Computed values

According to PBEsol, orthorhombic Y₂Co₂Zn [Immm] has an incompressibility of 100 GPa. According to r2SCAN, triclinic Ge₃Si₁₃ [P1] has an incompressibility of 92 GPa. At the r2SCAN+U level, tetragonal BaLa₂Cu₂O₆ [I4/mmm] shows an incompressibility of 133 GPa. At the r2SCAN level, TiW7 [P4/mmm] shows an incompressibility of 291 GPa. At the r2SCAN+rVV10 level, AgIn2AsTe2 [I-4m2] shows an incompressibility of 49 GPa. At the r2SCAN+rVV10 level, monoclinic Ba₂Sn₃O₈ [C2/m] shows an incompressibility of 110 GPa. At the r2SCAN+rVV10 level, tetragonal MnAl₃ [I4/mmm] shows an incompressibility of 83 GPa. According to r2SCAN, rhombohedral ScNi₆Ge₄ [R3̄m] has an incompressibility of 163 GPa. At the r2SCAN level, tetragonal GdIrSi₃ [I4mm] shows an incompressibility of 137 GPa. At the r2SCAN level, orthorhombic NdB [Cmcm] shows an incompressibility of 58 GPa. At the r2SCAN+U level, orthorhombic Mg₃FeGe₂O₈ [Pmc2₁] shows an incompressibility of 126 GPa. According to r2SCAN+rVV10, monoclinic Sc₂OI₃ [C2/m] has an incompressibility of 21 GPa. According to r2SCAN, monoclinic GdI₂Br [C2/m] has an incompressibility of 6 GPa. At the r2SCAN level, Fe3Co4Si [R-3m] shows an incompressibility of 208 GPa. According to r2SCAN+rVV10, cubic CuIn₂Se₄ [Fd3̄m] has an incompressibility of 70 GPa. According to r2SCAN, orthorhombic Cr₂AlB₂ [Cmmm] has an incompressibility of 206 GPa. At the r2SCAN level, orthorhombic PrRuAl₄ [Pmma] shows an incompressibility of 97 GPa. According to r2SCAN+rVV10, tetragonal Zn₂GeSe₄ [I4̄2m] has an incompressibility of 44 GPa. According to r2SCAN, MnPt7Ge2 [I4/mmm] has an incompressibility of 207 GPa. According to r2SCAN+rVV10, tetragonal LaBiSb [P4/nmm] has an incompressibility of 58 GPa. At the r2SCAN+rVV10 level, orthorhombic Li₂B₂S₅ [Cmcm] shows an incompressibility of 23 GPa. At the r2SCAN level, InSnTe [R-3m] shows an incompressibility of 20 GPa. According to r2SCAN, In3PS3 [Pmn21] has an incompressibility of 29 GPa. According to LDA, orthorhombic InAsS [Pnma] has an incompressibility of 27 GPa.